Simulation summary

crystal	case	functional	remark	desorption energy of the gaseous product [eV]
bare GaP(110)	etch step *Ga + *PH2 + HBr(g) → *Ga-Br + PH3(g) (HBr turning PH2 into PH3; once the site has reacted with 2 HBr), 1.25 nm² cell	ωB97M-V//r2SCAN+rVV10	not checked against measurements; a better way to the gas may need less	1.01